Calculated properties

SG4 predicts that Ga on the Ge site in CuTiGe [I4/mmm] (on 1 of 18 sublattice sites) has an average DOS within approximately ±0.4 eV of the Fermi level of 0.459 states/eV per atom. DFT (r2SCAN) predicts that Zn substituting for Al (site 9 of 9) in PtAgCuAl9 [P4mm] (1 in 36) has an average DOS within approximately ±0.4 eV of the Fermi level of 0.282 states/eV per atom. DFT (LDA) predicts that Pd substituting for Si in Hf3Si2 [P4/mbm] (6.25% Pd) has an average DOS within approximately ±0.4 eV of the Fermi level of 0.701 states/eV per atom. DFT (r2SCAN) predicts that the neutral Zn vacancy in Pd8Zn2P [P4/mmm] (calculated in a cell of 44 atoms) has an average DOS within approximately ±0.4 eV of the Fermi level of 0.676 states/eV per atom. hybrid DFT (HSE06) gives P on the Si site (site 1 of 2) in NbMoSi2C4 [P3m1] (on 1 of 8 sublattice sites) an average DOS within approximately ±0.4 eV of the Fermi level of 0.300 states/eV per atom. DFT (r2SCAN) gives Re on the Mo site in Ti3MoSi4 [Pmmm] (on 1 of 4 sublattice sites) an average DOS within approximately ±0.4 eV of the Fermi level of 0.577 states/eV per atom. rSCAN gives a neutral Zr-on-Pd antisite in Zr2Nb2Pd [I4/mmm] (25-atom cell) an average DOS within approximately ±0.4 eV of the Fermi level of 1.027 states/eV per atom. DFT-PBEsol gives the neutral Ni vacancy (14-fold site) in Ru2CoNi2Al5 [P4mm] (calculated in a cell of 40 atoms) an average DOS within approximately ±0.4 eV of the Fermi level of 0.466 states/eV per atom.